## zinc-blende ZnS (F-43m), S on Zn's site, charge -1, C1 symmetry
r2SCAN results
remark: may depend on the cell's size and k-points
S–S bond length at the defect: 2.086 angstrom
total magnetic moment (spin contribution): 1 μB